DFT results

When chemical (antisite) disorder in AlRe₂ [I4/mmm] (degree of long-range order η = 0.74, 1 for perfect order, 0 for a random alloy) is calculated with DFT (PBEsol) (remark: a cell changed shape, which a film might not allow), the d_min(Al–Al) is 2.64 Å, the minimum interatomic distance r_min for Al-Re pairs is 2.52 Å and the d_min(Re–Re) is 2.54 Å.
When randomly distributed Al vacancies in AlIr [Pm3̄m] (defect-to-lattice-site ratio 2.8:100, corresponding to 6% of the aluminum positions) is calculated with DFT (PBEsol), the d_min(Al–Al) is 2.89 Å, the minimum interatomic distance r_min for Al-Ir pairs is 2.50 Å and the d_min(Ir–Ir) is 2.89 Å.
When randomly distributed substitutional Al on Ta sites in tantalum carbide [Fm3̄m] (defect-to-lattice-site ratio 12.0:100, corresponding to 24% of the tantalum positions) is calculated with DFT (PBEsol), the d_min(Al–Al) is 2.94 Å, the minimum interatomic distance r_min for Al-Ta pairs is 2.99 Å, the minimum interatomic distance r_min for Al-C pairs is 2.09 Å, the d_min(Ta–Ta) is 3.05 Å, the minimum interatomic distance r_min for Ta-C pairs is 2.14 Å and the d_min(C–C) is 3.02 Å.
When randomly placed Ni atoms on Al sites in NiAl [Pm-3m] (2.8 per 100 lattice sites, or 6% of the Al sites) is calculated with DFT (PBEsol), the d_min(Al–Al) is 2.82 Å, the minimum interatomic distance r_min for Al-Ni pairs is 2.39 Å and the d_min(Ni–Ni) is 2.43 Å.
When randomly placed Al atoms on Mo sites in Mo3Al [Pm-3n] (6.2 per 100 lattice sites, or 8% of the Mo sites) is calculated with DFT (PBEsol), the d_min(Al–Al) is 2.49 Å, the minimum interatomic distance r_min for Al-Mo pairs is 2.46 Å and the d_min(Mo–Mo) is 2.31 Å.
We ran DFT (PBEsol) on randomly distributed substitutional Zr on Al sites in AlZr [Cmcm] (defect-to-lattice-site ratio 6.2:100, corresponding to 12% of the aluminum positions) and found that its d_min(Al–Al) is 2.58 Å, its minimum interatomic distance r_min for Al-Zr pairs is 2.76 Å and its d_min(Zr–Zr) is 2.80 Å.
When randomly distributed Al vacancies in AlPd [P2₁3] (defect-to-lattice-site ratio 6.2:100, corresponding to 12% of the aluminum positions) is calculated with DFT (PBEsol), the d_min(Al–Al) is 2.87 Å, the minimum interatomic distance r_min for Al-Pd pairs is 2.48 Å and the d_min(Pd–Pd) is 2.83 Å.
When randomly distributed substitutional Al on Cu sites in copper [Fm3̄m] (concentration of 5.8 per 100 host sites) is calculated with DFT (PBEsol), the d_min(Al–Al) is 2.70 Å, the minimum interatomic distance r_min for Al-Cu pairs is 2.46 Å and the d_min(Cu–Cu) is 2.49 Å.